| Compound | Space group | Case | Method | Remark | Result |
|---|---|---|---|---|---|
| aluminum antimonide | - | Be$_{Al}$ | HSE06 + a hydrogenic model with r²SCAN's band mass | spin-orbit coupling matters here, and is left out; not checked against measurements | acceptor level (0/-1) above E$_v$ 0.06 eV; acceptor level (0/-1) below E$_c$ 1.70 eV |
| rutile SnO2 | P42/mnm | Ga on Sn's site, charge 0, spin 1/2, about C2v symmetry | HSE06 | - | N↑ − N↓ summed over all Ga atoms -0.01 electrons; N↑ − N↓ summed over all O atoms 1.02 electrons; N↑ − N↓ summed over all Sn atoms -0.02 electrons |
| polar orthorhombic (Pca21) HfO2 with Sr on 3.12% of the cation sites and compensating vacancies on 1.56% of the O sites | - | (001) film at -1% biaxial strain, one quasi-random Hf31SrO63 cell, uniform polarization reversal with oxygen crossing the cation planes, through Pbcm | LDA | the same calculation in r2SCAN+rVV10 missed its lab check; real films switch at far lower fields | intrinsic E$_c$ from the steepest slope of the path (forward) 21.8 MV/cm; intrinsic coercive field for backward switching, from the steepest slope of the energy path 20.9 MV/cm |
| V_Ge near the SiO$_2$/Si$_{0.75}$Ge$_{0.25}$(001) interface with Si$_{0.75}$Ge$_{0.25}$ coherently strained to Si | - | Si$_{0.75}$Ge$_{0.25}$ side of interface 1, d = 2.1 Å, NN = 1 Ge + 3 Si | HSE06 | one site in one model; one charge is only metastable; not converged with the cell's size; this method missed its lab check | defect level above the Si$_{0.75}$Ge$_{0.25}$ VBM for a change of charge from +2 to +1 with atoms frozen in the initial-state geometry -0.14 eV; E$_{rel}$ (q: +2 → +1, after the vertical transition) 0.17 eV; mass-weighted distortion ΔQ (+2/+1) 2.1 amu^½ Å |
| an isolated pair of neutral C and Ni atoms | - | lowest electronic state found | scalar-relativistic r²SCAN | - | highest occupied molecular orbital energy at a separation of 0.8 Å -4.04 eV; highest occupied molecular orbital energy at a separation of 0.9 Å -4.12 eV; highest occupied molecular orbital energy at a separation of 1 Å -4.22 eV; highest occupied molecular orbital energy at a separation of 1.1 Å -4.32 eV; highest occupied molecular orbital energy at a separation of 1.2 Å -4.99 eV; highest occupied molecular orbital energy at a separation of 1.3 Å -5.13 eV |
| amorphous In-Ga-Zn-O (In:Ga:Zn = 4:1:1) | - | O atom (neighbours In at 2.06 Å (which has 5 O), In at 2.13 Å (5 O), In at 2.21 Å (5 O), In at 2.45 Å (5 O); 2.4 Å from the defect) at an O vacancy (charge +2; the missing O was bonded to 2 In and 2 Ga; nearest metals Ga at 2.2 Å, In at 2.3 Å, In at 2.5 Å, Ga at 2.8 Å and Zn at 3.3 Å) | LAK with a full core hole on r²SCAN geometries | such values missed their lab check; a learned potential made the glass; includes a lasting rearrangement of the glass | oxygen K-edge absorption threshold shift ΔE relative to the same atom in the absence of the defect 0.08 eV; ΔE$_{centroid}$ (O K-edge XAS, relative to the same atom without the defect) -0.12 eV |
| PO* on Si-terminated NbSi$_2$(10$\bar{1}$2) | - | - | optB88-vdW//rev-vdW-DF2 | the same calculation in rev-vdW-DF2 missed its lab check; some starts fell apart, so it may be short-lived | formation energy taking H$_2$O(g), PH$_3$(g) and H$_2$(g) as reference states -1.38 eV |
| hydroxylated m-ZrO$_2$($\bar{1}$11) with 4.5 bridging OH/nm² | - | reaction [C2H5O]* + HfCl4 → Cl* + [C2H5O]HfCl3* at a full inhibitor layer of ethanol (bound by EtOH + OH* → C2H5O* + H2O; 4.5 per nm²), A = 1.33 nm², P = 10 Pa | transition-state theory on ωB97M-V//r²SCAN+rVV10 | not checked against measurements; from a constrained structure, not a true saddle; with estimated vibrations | log10 γ (γ = reaction probability per collision) at 250 °C 0.0 |
| nickel monoaluminide | Pm$\bar{3}$m, no. 221 | Rh solute, chemical-potential range limited by precipitation of the pure elements or by vacancies forming spontaneously, without other compounds as competing phases | PBEsol on r²SCAN geometries | the same calculation in r2SCAN missed its lab check | activation energy for Ni-vacancy-mediated diffusion at equilibrium under Ni-rich conditions, referenced to the most stable site 4.17 eV; activation energy for Ni-vacancy-mediated diffusion at equilibrium under Al-rich conditions, referenced to the most stable site 3.05 eV |
| bare Cu(111) | - | surface Cu atom (bonded to 9 Cu, and to F of the adsorbate; level with the adsorbate-free surface's top heavy atom; one of 6 alike) beside reacted NF3 (split into FN (on Cu) and 2 × F (on Cu)), coverage 1.14 per nm² | PBEsol ΔSCF on r²SCAN+rVV10 geometries | its lab check passed, but had no case like this; other products may be lower | Cu 2p3/2 core-electron binding energy (CEBE) from E$_F$ on a scale anchored to one measured line 932.37 eV; Cu 2p3/2 chemical shift referenced to the substrate's own Cu 2p3/2 line -0.44 eV |
| P on Sn's site in free-standing monolayer 1T-SnS2 | - | - | HSE06 | such sites, shapes and spins missed their lab check | total spin moment, charge state 0 1 μB; distance from P to the nearest S atom, charge state q = 0 2.38 Å; Bader charge of the P atom in charge state 0 0.93 e; total spin moment, charge state -1 0.0 μB; distance from P to the nearest S atom, charge state q = -1 2.23 Å; Bader charge of the P atom in charge state -1 0.88 e |
| atomic O adsorbed on hydroxylated α-Al2O3(1-102), with 4.1 terminal OH and 4.1 bridging OH per nm² | - | coverage 0.82 per nm² | r²SCAN+rVV10 | a bond of the surface opens | surface distortion energy 1.65 eV; adsorbate-surface interaction energy relative to the deformed fragments -4.17 eV; nonlocal dispersion contribution to the adsorption energy -0.12 eV; ΔZPE_ads 0.09 eV; ω$_{max}$ of the adsorbate (harmonic) 906 cm⁻¹ |
| O site occupied by N in a stack of amorphous HfO$_2$ between two TaN(001) contacts with an extra 4.8 O per nm² | - | N = 8.0×10¹³ cm⁻², a-HfO$_2$ site coordinated to 3 Hf, 9.0 Å from the electrode's outermost plane at interface 1 | HSE06 | one site in one model; not checked against measurements | E^f at E$_F$ of the metal electrode, vs. N$_2$ and O$_2$ molecules 3.60 eV |
| Cl substituting for one Al atom in the top layer of Al/Rh-terminated RhAl(110) | - | Cl shifts off the site during geometry optimization | r²SCAN+rVV10 on rescaled rev-vdW-DF2 geometries | the same calculation in rev-vdW-DF2 missed its lab check on pure metals | formation energy of substitutional Cl on the Al site relative to HCl(g) − 1/2 H$_2$(g) and Al(s) 1.44 eV; energy of segregation from the corresponding site 4.3 Å deep to this site (negative if favorable) -5.20 eV |
| α-cristobalite SiO$_2$(101) surface with 2.4 OSi(CH3)3 and 2.4 OH groups per nm² | - | O atom (in a molecule with no bond to the surface; bonded to C; accepting 2 H bonds from O) of intact adsorbed acetylacetone (enol), adsorbate coverage of 0.61 per nm² | PBEsol ΔSCF on r²SCAN+rVV10 geometries | its lab check passed, but had no case like this; one of several forms of this termination; at best metastable, as a reacted form is lower | O 1s XPS binding energy referred to the vacuum level of the surface before adsorption and calibrated to a single measured peak 536.99 eV; O 1s chemical shift referenced to the substrate's own O 1s line -0.23 eV |
| amorphous InGaZnO4 | - | In atom (bonded to 6 O; 3.48 Å from the defect) at an O vacancy (charge 0; the missing O was bonded to 2 Ga and 1 Zn; nearest metals Ga at 1.4 Å, Ga at 1.5 Å, Zn at 2.8 Å, In at 2.9 Å and In at 3.4 Å) | HSE06 on r²SCAN geometries | such values missed their lab check, which had only other elements; a learned potential made the glass; includes a lasting rearrangement of the glass | ¹¹⁵In quadrupolar coupling constant C_Q -350 MHz |
| amorphous In-Zn oxide (In:Zn = 5:1) | - | In atom (bonded to 6 O; 3.20 Å from the defect) at interstitial H (charge -1; as H on metal; nearest metals In at 2.0 Å, In at 2.0 Å, In at 2.7 Å, In at 3.1 Å and In at 3.2 Å) | r2SCAN | such values missed their lab check, which had only other elements; a learned potential made the glass; usually not the lowest form at this charge; includes a lasting rearrangement of the glass | ¹¹⁵In quadrupolar coupling constant C_Q 238 MHz; η$_Q$ 0.58 |
| F atom elimination from GeF(NH$_2$)$_3$ upon gas-phase electron capture to leave the Ge(NH$_2$)$_3$⁻ anion | - | - | B2GP-PLYP-D3(BJ)//ωB97X-D3(BJ) | not checked against measurements | thermodynamic energy threshold E$_{thr}$ at 0 K 4.14 eV |
| gaseous WOI | - | name: iodooxotungsten | PBE0-D3(BJ)//ωB97X-D3(BJ) | not checked against measurements; a ground state's spin is unsure | EA (adiabatic) 1.70 eV |
| beta-silicon nitride | - | Fe$_{Si}$, μ$_{tot}$(q = 0) = 4 μB, μ$_{tot}$(q = -1) = 5 μB | HSE06 | the spin is unsure; may be a broken-symmetry spin state | total mass-weighted distortion ΔQ (0/-1) 0.95 amu^½ Å; maximum ionic displacement between the 0 and -1 charge states 0.09 Å |
| the reaction CH3N(CH2)CH3* → CH3N(CH2)CH2* + H* on Ni(111) | - | - | harmonic transition-state theory on rev-vdW-DF2 | this method missed its lab check on barriers | base-10 logarithm of the forward reaction rate constant in s⁻¹ at 200 °C 5.4; base-10 logarithm of the forward reaction rate constant in s⁻¹ at 300 °C 6.6; base-10 logarithm of the forward reaction rate constant in s⁻¹ at 400 °C 7.5; common logarithm of the rate constant of the back reaction in s⁻¹ per site, at 300 °C and unit coverages 5.7 |
| neutral Ti atom interacting with a neutral In atom in vacuum | - | lowest-lying state found, central collision (b = 0), energy in the centre-of-mass frame | scalar-relativistic LDA | not checked against measurements | distance of closest approach r$_0$ at E = 1 eV 1.982 Å; distance of closest approach r$_0$ at E = 3 eV 1.864 Å; distance of closest approach r$_0$ at E = 10 eV 1.642 Å; distance of closest approach r$_0$ at E = 30 eV 1.386 Å; distance of closest approach r$_0$ at E = 100 eV 1.093 Å; distance of closest approach r$_0$ at E = 300 eV 0.833 Å |
| homogeneous gas reaction BBr$_3$ + SiCl$_3$ → BBr$_2$ + SiBrCl$_3$ (abstraction route) | - | - | transition-state theory with Eckart tunneling on PBE0-D3(BJ)//ωB97X-D3(BJ) | - | base-10 logarithm of the limiting high-pressure rate constant k$_∞$ in cm³ molecule⁻¹ s⁻¹ at 100 °C -20.5; base-10 logarithm of the limiting high-pressure rate constant k$_∞$ in cm³ molecule⁻¹ s⁻¹ at 200 °C -19.4; base-10 logarithm of the limiting high-pressure rate constant k$_∞$ in cm³ molecule⁻¹ s⁻¹ at 300 °C -18.6; base-10 logarithm of the limiting high-pressure rate constant k$_∞$ in cm³ molecule⁻¹ s⁻¹ at 400 °C -18.1 |
| gas-phase reaction e + TeBr → Te⁺ + Br + 2e | - | - | PBE0-D3(BJ)//ωB97X-D3(BJ) | not checked against measurements | thermodynamic energy threshold E$_{thr}$ at 0 K 11.32 eV |